Calculated properties

According to DFT-LDA, Ta₄TeSe₇ in P3m1 has an average DOS within approximately ±0.4 eV of the Fermi level of 0.671 states/eV per atom. According to DFT (PBEsol), TiMo₄Cr₃N₈ in P3m1 (biaxially strained by -4.5% in the (0001) plane, cell otherwise fixed) has an average DOS within approximately ±0.4 eV of the Fermi level of 0.455 states/eV per atom, a total energy per atom referenced to zero strain of 107.2 meV/atom and a mean in-plane stress (negative in compression) of -46.41 GPa. According to DFT (PBEsol), Cu₂SSe in P3m1 ((100) biaxial strain, ε = -2%) has an average DOS within approximately ±0.4 eV of the Fermi level of 0.340 states/eV per atom, a total energy per atom referenced to zero strain of 4.131 meV/atom and a mean in-plane stress (negative in compression) of -1.856 GPa. At the DFT (PBEsol) level, Ta₃WC₄ in C2/c (uniaxial [100] strain of +1.6%) shows an average DOS within approximately ±0.4 eV of the Fermi level of 0.329 states/eV per atom. According to LDA+SOC, MoRe₃S₄Te₄ in R3m ((0001) biaxial strain, ε = +1.5%) has an average DOS within approximately ±0.4 eV of the Fermi level of 0.262 states/eV per atom. According to r2SCAN meta-GGA, Na₉Ga₄ in Cmcm (at p = 2 GPa) (remark: doubtful) has an average DOS within approximately ±0.4 eV of the Fermi level of 0.356 states/eV per atom. According to optB88-vdW, W2Ta2S3Se5 in P3m1 has an average DOS within approximately ±0.4 eV of the Fermi level of 0.365 states/eV per atom. At the DFT (PBE) level, TaNbO4 in I41md shows an average DOS within approximately ±0.4 eV of the Fermi level of 0.434 states/eV per atom. At the r2SCAN meta-GGA level, VNbO₂Se₂ in Cmmm shows an average DOS within approximately ±0.4 eV of the Fermi level of 0.480 states/eV per atom and a maximum atom-resolved spin moment of 1.736 μ_B. At the DFT (PBEsol) level, La₂CoIn₅Ga₅ in I-4m2 ((100) biaxial strain, ε = +1%) shows an average DOS within approximately ±0.4 eV of the Fermi level of 0.399 states/eV per atom. According to r2SCAN meta-GGA, Hf₃Mo₃C₂N₄ in P-3m1 (at p = 5 GPa) has an average DOS within approximately ±0.4 eV of the Fermi level of 0.411 states/eV per atom. According to DFT (PBE), Fe₂Ge₃Si in Fmm2 (strained +1.5% in shear between [001] and [010]) has an average DOS within approximately ±0.4 eV of the Fermi level of 0.418 states/eV per atom and a maximum atom-resolved spin moment of 1.323 μ_B. At the DFT-LDA level, HfZrN₂ in C2 shows an average DOS within approximately ±0.4 eV of the Fermi level of 0.307 states/eV per atom. At the DFT (PBEsol) level, Ni4Cu3In7 in P3m1 (remark: doubtful) shows an average DOS within approximately ±0.4 eV of the Fermi level of 0.765 states/eV per atom. According to r2SCAN meta-GGA, Pt2SSe3 in P2/m (-4.5% uniaxial strain along [010]) (remark: doubtful: the average over energy may be far from the value at the Fermi level itself, and can even change the other way) has an average DOS within approximately ±0.4 eV of the Fermi level of 0.179 states/eV per atom. According to rev-vdW-DF2, orthorhombic PdSe₂ has an average DOS within approximately ±0.4 eV of the Fermi level of 0.587 states/eV per atom.